Computed values

Within r²SCAN + Boltzmann transport with a constant mean free path, tetragonal Ni2SrGe2 (I4/mmm, No. 139) (at the r2SCAN equilibrium geometry) (remark: not checked against measurements) is found to have a three-axis-averaged transverse orbital Δρ/ρ(0) at Bℓ = 100 T nm (ℓ the mean free path) of 1.3 %, a three-axis-averaged transverse orbital Δρ/ρ(0) at Bℓ = 1000 T nm (ℓ the mean free path) of 32 %, a three-axis-averaged longitudinal orbital magnetoresistance at Bλ = 100 T·nm of 0.78 % and a three-axis-averaged longitudinal orbital magnetoresistance at Bλ = 1000 T·nm of 14 %. Within r²SCAN with spin–orbit coupling + Boltzmann transport with a constant mean free path, cubic YB6 (Pm-3m, No. 221) (at the r2SCAN equilibrium geometry) (remark: not checked against measurements) is found to have a three-axis-averaged transverse orbital Δρ/ρ(0) at Bℓ = 100 T nm (ℓ the mean free path) of 0.94 %, a three-axis-averaged transverse orbital Δρ/ρ(0) at Bℓ = 1000 T nm (ℓ the mean free path) of 13 %, a three-axis-averaged longitudinal orbital magnetoresistance at Bλ = 100 T·nm of 1.1 % and a three-axis-averaged longitudinal orbital magnetoresistance at Bλ = 1000 T·nm of 13 %. Within HSE06 + Boltzmann transport with a constant mean free path, tetragonal Hg2Sr3 (P4/mbm, No. 127) (at the r2SCAN equilibrium geometry) (remark: not checked against measurements; a lower, magnetic state may exist) is found to have a three-axis-averaged transverse orbital Δρ/ρ(0) at Bℓ = 100 T nm (ℓ the mean free path) of 3.7 %, a three-axis-averaged transverse orbital Δρ/ρ(0) at Bℓ = 1000 T nm (ℓ the mean free path) of 53 %, a three-axis-averaged longitudinal orbital magnetoresistance at Bλ = 100 T·nm of 1.4 % and a three-axis-averaged longitudinal orbital magnetoresistance at Bλ = 1000 T·nm of 16 %. tetragonal Cu4Zr3Si6 (I4/mmm, No. 139) (at the r2SCAN equilibrium geometry) was studied in r²SCAN + Boltzmann transport with a constant mean free path (remark: not checked against measurements), where its three-axis-averaged transverse orbital Δρ/ρ(0) at Bℓ = 100 T nm (ℓ the mean free path) equals 3.5 %, its three-axis-averaged transverse orbital Δρ/ρ(0) at Bℓ = 1000 T nm (ℓ the mean free path) equals 82 %, its three-axis-averaged longitudinal orbital magnetoresistance at Bλ = 100 T·nm equals 1.6 % and its three-axis-averaged longitudinal orbital magnetoresistance at Bλ = 1000 T·nm equals 22 %. cubic AgY (Pm-3m, No. 221) (at the r2SCAN equilibrium geometry) was studied in r²SCAN with spin–orbit coupling + Boltzmann transport with a constant mean free path (remark: not checked against measurements), where its three-axis-averaged transverse orbital Δρ/ρ(0) at Bℓ = 100 T nm (ℓ the mean free path) equals 0.50 %, its three-axis-averaged transverse orbital Δρ/ρ(0) at Bℓ = 1000 T nm (ℓ the mean free path) equals 19 %, its three-axis-averaged longitudinal orbital magnetoresistance at Bλ = 100 T·nm equals 0.14 % and its three-axis-averaged longitudinal orbital magnetoresistance at Bλ = 1000 T·nm equals 3.3 %. MoAl12 (Im-3) (r2SCAN structure) was studied in LAK + Boltzmann transport with a constant mean free path (remark: not checked against measurements), where its three-axis-averaged transverse orbital Δρ/ρ(0) at Bℓ = 100 T nm (ℓ the mean free path) equals 4.0 %, its three-axis-averaged transverse orbital Δρ/ρ(0) at Bℓ = 1000 T nm (ℓ the mean free path) equals 100 %, its three-axis-averaged longitudinal orbital magnetoresistance at Bλ = 100 T·nm equals 2.3 % and its three-axis-averaged longitudinal orbital magnetoresistance at Bλ = 1000 T·nm equals 38 %. Within LAK + Boltzmann transport with a constant mean free path, cubic Pt3O4 (Pm-3n, No. 223) (at the r2SCAN equilibrium geometry) (remark: not checked against measurements) is found to have a three-axis-averaged transverse orbital Δρ/ρ(0) at Bℓ = 100 T nm (ℓ the mean free path) of 1.4 %, a three-axis-averaged transverse orbital Δρ/ρ(0) at Bℓ = 1000 T nm (ℓ the mean free path) of 33 %, a three-axis-averaged longitudinal orbital magnetoresistance at Bλ = 100 T·nm of 0.47 % and a three-axis-averaged longitudinal orbital magnetoresistance at Bλ = 1000 T·nm of 5.0 %. Within r²SCAN with spin–orbit coupling + Boltzmann transport with a constant mean free path, orthorhombic Sr2LiGe3 (Fddd, No. 70) (r2SCAN-relaxed structure, a < b < c) (remark: not checked against measurements; its Fermi surface is small, so slight doping could change this greatly) is found to have a three-axis-averaged transverse orbital Δρ/ρ(0) at Bℓ = 100 T nm (ℓ the mean free path) of 3.3 %, a three-axis-averaged transverse orbital Δρ/ρ(0) at Bℓ = 1000 T nm (ℓ the mean free path) of 130 %, a three-axis-averaged longitudinal orbital magnetoresistance at Bλ = 100 T·nm of 1.2 % and a three-axis-averaged longitudinal orbital magnetoresistance at Bλ = 1000 T·nm of 15 %.